DFT results

Q: What does r2SCAN give for Ba3Al3N5 (P-1)?
A: The electron effective mass m_e* at 5° to [011] is 0.74 m0, the electron effective mass m_e* at 9° to [1−11] is 1.5 m0 and the electron effective mass m_e* at 21° to [110] is 3.8 m0.

Q: What does r²SCAN+rVV10 give for PtGe2Te2Se2 (C2/m)?
A: The conduction-band effective mass along the [10−1] axis is 0.071 m0, the m_e*[010] is 0.15 m0 and the electron effective mass m_e* at 14° to [101] is 0.23 m0.

Task: estimate the r²SCAN+U+rVV10 result for CoU2F10·8H2O (P2_1/c).
Answer: electron effective mass along the c axis 6.3 m0

Q: What does r²SCAN+rVV10 give for Cs2CdTiS4 (Fddd)?
A: The electron m* (∥ a) is 2.2 m0, the m_e*[010] is 5.7 m0 and the electron effective mass along the c axis is 12 m0.